DFT results

compound & case & theory & remark & result \\
\hline
bare anatase TiO2(101) & etch step *TiF3 + HF(g) → *TiF3-F + H (on 1 O) (HF splitting its H-F bond; once the site has reacted with 3 HF), 1.16 nm² surface cell & r2SCAN+rVV10 & - & TS Bader partial charge on the reacting Ti atom 2.44 e; TS Bader partial charge on the reacting O atom -1.13 e; TS Bader partial charge on the reacting F atom -0.78 e; TS Bader partial charge on the reacting H atom 0.73 e \\
clean (100) surface of TiN & reaction MoOCl4 → MoOCl3* + Cl*, 1.16 nm² supercell & r2SCAN+rVV10 & other bonds change too & partial charge of the reacting Ti atom at the transition state from Bader analysis 1.79 e; partial charge of the reacting Mo atom at the transition state from Bader analysis 1.56 e; partial charge of the reacting Cl atom at the transition state from Bader analysis -0.68 e \\
bare C54-TiSi2(001) slab & reaction Ru(tmm)(CO)3 → Ru(tmm)(CO)2* + CO* (Ru(tmm)(CO)3 = tricarbonyl(trimethylenemethane)ruthenium) at a full inhibitor layer of 3-hexyne (bound by hexyne → C6H9* + H*; 2.6 per nm²), 1.57 nm² supercell & r2SCAN+rVV10 & an unconfirmed saddle; the slab has a lower form & partial charge of the reacting Ti atom at the transition state from Bader analysis 1.37 e; partial charge of the reacting Ru atom at the transition state from Bader analysis 0.88 e; partial charge of the reacting C atom at the transition state from Bader analysis 0.69 e \\